Calculated properties

Q: What does DFT (PBEsol) give for monoclinic LaLuY2O6 in Pm (under uniaxial strain of -1% in the [010] direction) (remark: doubtful)?
A: The electron effective mass is 1.12 m_e.